Cd4Zn4SeO7 in Cm, middle pair by MACE-MPA-0 (machine-learned potential) → pair association energy (negative favors association) -0.450 eV
Nb6CS7 in P1, middle pair by r2SCAN+D3(BJ) (remark: doubtful: it includes the strain energy of another functional's geometry) → pair association energy (negative favors association) 0.098 eV
CdIn7Se8 in Pm, middle pair by rVV10 → pair association energy (negative favors association) 0.146 eV
Ca4Ta4SO13 in P1, close pair by LDA (remark: doubtful: it includes the strain energy of another functional's geometry) → pair association energy (negative favors association) -0.533 eV
NbZn7Se8 in P-4m2, far pair by PBEsol (remark: doubtful: the cells may be in different spin or electronic states, so their differences needn't come from the stated change) → pair association energy (negative favors association) -0.300 eV
Tl5HgNb2S8 in C2, middle pair by LDA (remark: doubtful: it includes the strain energy of another functional's geometry) → pair association energy (negative favors association) -0.732 eV
Rb2I2Cl11F in P1, middle pair by PBEsol (remark: doubtful: the cells may differ in a second way, such as a distortion that only some of them made, so their differences needn't come from the stated change) → pair association energy (negative favors association) -0.032 eV
Sr2Ga6Al7Si in P1, far pair by HSE06 (remark: doubtful: it includes the strain energy of another functional's geometry) → pair association energy (negative favors association) -0.005 eV
Cs8SeCl5Br2 in C2/m, close pair by r2SCAN+D3(BJ)-ATM (remark: doubtful: it includes the strain energy of another functional's geometry) → pair association energy (negative favors association) -0.044 eV
Bi2CN17 in P1, far pair by r2SCAN+D4 (remark: doubtful: it includes the strain energy of another functional's geometry) → pair association energy (negative favors association) -0.020 eV
Ni7SiAl8 in Cmmm, middle pair by LDA (remark: doubtful: it includes the strain energy of another functional's geometry) → pair association energy (negative favors association) 0.308 eV
Cr7Co in Im-3m, far pair by MEAM (force field) → pair association energy (negative favors association) 0.375 eV